| crystal | symmetry | theory | remark | result |
|---|---|---|---|---|
| CaInN | #129 | the RPA on formation and cohesion (on r2SCAN's orbitals) | from fcc In | formation energy by the RPA -0.59 eV per atom |
| Au2InAl2Sn | P-4m2 | the RPA on formation and cohesion (on r2SCAN's orbitals) | from fcc In and white Sn | formation energy by the RPA -0.30 eV per atom |
| Ni2Ga3 | P-3m1 | the RPA on formation and cohesion (on r2SCAN's orbitals) | - | formation energy by the RPA -0.42 eV per atom; cohesive energy by the RPA 3.76 eV per atom |
| B$_2$AsP | #122 | the RPA on formation and cohesion (on r2SCAN's orbitals) | - | formation energy by the RPA -0.33 eV per atom; cohesive energy by the RPA 4.67 eV per atom |
| C40 tantalum digermanide | - | the RPA on formation and cohesion (on r2SCAN's orbitals) | - | formation energy by the RPA -0.24 eV per atom; cohesive energy by the RPA 5.51 eV per atom |
| KTiW3Si8N16 | P-6m2 | the RPA on formation and cohesion (on r2SCAN's orbitals) | from hcp Ti | formation energy by the RPA -1.04 eV per atom |
| Ta$_2$MnCo$_3$ | #166 | the RPA on formation and cohesion (on r2SCAN's orbitals) | from α-Mn and ferromagnetic hcp Co | formation energy by the RPA -0.16 eV per atom |